Computed values

r2SCAN run on ScPt2Al (Fm-3m) finished: ρ = 11.98 g/cc, energy relative to competing phases = 80 meV per atom, E_coh = 5.93 eV atom⁻¹, density of states at the Fermi energy = 0.42 per eV per atom
r2SCAN run on V2Cd2O7(110) slab (#227) (remark: perhaps lowered by a distortion) finished: specific surface energy = 0.88 J m-2
HSE06 run on CsB3O5 (P212121) finished: calculated band gap = 7.21 eV [observed: optical gap = 7.42 eV (absorption edge)]
r2SCAN run on Y5AuTe4 (I4/m) finished: lowest antisite pair formation energy = -0.07 eV
r2SCAN run on Fe2LaSi2(001) slab (#139) finished: r2SCAN-calculated fluorine adsorption energy ΔE_F = -2.258 eV
r2SCANh run on Ta8InLu7O32 (#5) finished: volume = 12.2 Å³ per atom
r2SCAN run on ZnNi4Ce (#187) finished: bulk modulus B0 = 143 GPa
r2SCAN run on LaSbS3 (P212121) finished: r2SCAN-calculated ε_inf = 8.47